First-principles data

Q: What does ωB97M-V/SMD//B3LYP-D4 with no outer waters give for the monoanion [BiF4(H2O)]⁻ in water solution (distorted SPY-5, singlet)?
A: The intrinsic atomic orbital charge on Bi is 1.86 e, the mean intrinsic atomic orbital charge per F ligand is -0.74 e, the intrinsic atomic orbital charge on the water ligand is 0.09 e and the intrinsic atomic orbital charge on the most positive H is 0.423 e.